Simulation summary

PBEsol predicts that Ca_Ni⁰ in CaNi₂In₂ (I4/mmm) (25-atom cell, from the pure elements) (remark: doubtful: the cell, or its vacuum, may be too small for this result) has a defect formation energy of 1.0 eV.